tetragonal Li4Cl2IBr in No. 82; AM05; electron effective mass 0.46 m_e
orthorhombic InNi2 in No. 63; r²SCAN; density 9.498 g/cm³; mean distance to the nearest neighbour 2.551 Å; lattice constant a 3.569 Å; lattice constant b 11.59 Å; lattice constant c 3.927 Å; shortest distance from Ni to another atom 2.549 Å
tetragonal Ni2RuMgC in No. 123; AM05; volume 11.4 Å³/atom
orthorhombic SnTiAgS4 in No. 74, +2% [001] uniaxial strain; HSE; calculated band gap 0.00 eV
Pt9AuSn2 in P4/mmm, +2% biaxial strain in the (001) plane; r²SCAN; volume 16.3 Å³/atom
hexagonal Ni5Co in No. 189, (0001)-plane biaxial strain: +2%, cell clamped out of plane; r²SCAN; magnetic moment 0.92 μB/atom
rhombohedral Mo3Se4 in No. 166; optB86b-vdW (remark: not the ground state; doubtful: a missing or small moment may come from starting with too little spin, or none); density of states within about 0.2 eV of the Fermi level 1.403 states/eV per atom; spin polarisation near the Fermi level -2.49 %; largest spin moment on one atom 0.378 μB
CaSi2O5 in C2/c, on the lattice of CaGe2O5; HSE; mean distance to the nearest neighbour 1.784 Å; mean distance from the Si site to its first shell of neighbours 1.789 Å
trigonal Ag2SrSeTe in No. 156, (10-10)-plane biaxial strain: -3%; GGA-PBEsol; energy relative to the unstrained cell 11.17 meV/atom; mean in-plane stress, positive in tension -2.349 GPa
monoclinic Cu4SrBa3O8 in No. 8; optPBE-vdW; formation energy -1.89 eV/atom
Al4N2AsSb in Pmm2; GGA-PBEsol; density of states within about 0.2 eV of the Fermi level 0.222 states/eV per atom
orthorhombic Zn4Pd3CuBa2 in No. 21, +2% [100] uniaxial strain; PET-OMAD-S (machine-learned potential); volume 20.2 Å³/atom
triclinic CuGeF6 in No. 2; SevenNet-l3i5 (machine-learned potential); volume 12.6 Å³/atom
orthorhombic Al3GaP2Sb2 in No. 38, -1% [001] uniaxial strain; optB88-vdW; calculated smallest direct gap 0.577 eV
Ba5Ga6 in P-6m2; HSE; density of states within about 0.4 eV of the Fermi level 0.499 states/eV per atom; shear modulus (Hill average) 19.72 GPa; Young's modulus (Hill average) 48.22 GPa; elastic constant C11 56.87 GPa; elastic constant C12 9.12 GPa; elastic constant C13 18.24 GPa
orthorhombic B3P2As in No. 25, at 4 GPa; GGA-PBEsol; lattice constant a 3.230 Å; lattice constant b 9.692 Å; lattice constant c 4.570 Å; density 3.930 g/cm³; mean distance to the nearest neighbour 1.958 Å; shortest distance from B to its first shell of neighbours 1.933 Å